{"compound": "OsTh2", "space_group": "I4/mcm", "method": "r2SCAN", "shear modulus [GPa]": 16, "Young's modulus [GPa]": 46}
{"compound": "ordered W0.6Mo0.4Cl3", "space_group": "R-3", "method": "r2SCAN+U+rVV10", "density [g/cm³]": 4.40, "energy above competing phases [meV/atom]": 0}
{"compound": "ClInO", "space_group": "Pmmn", "method": "HSE06", "theoretical least direct gap [eV]": 4.08}
{"compound": "HMnO2", "space_group": "Pmn21", "method": "r2SCAN+U+rVV10", "net moment [μB/atom]": 0.00}
{"compound": "B3KO5", "space_group": "P21/c", "method": "r2SCAN+rVV10", "shear modulus [GPa]": 34, "Young's modulus [GPa]": 82}
{"compound": "O′3-Na3Ni2O6Sb", "method": "r2SCAN", "theoretical band gap [eV]": 2.59}
{"compound": "CuP2Sn2", "space_group": "R-3m", "method": "PBE", "energy of formation [eV/atom]": 0.07}
{"compound": "Al4PtRh2Ru", "space_group": "I4/mmm", "method": "r2SCAN", "density [g/cm³]": 9.46, "cohesive energy [eV/atom]": 5.73, "states at Fermi level [per eV per atom]": 0.24}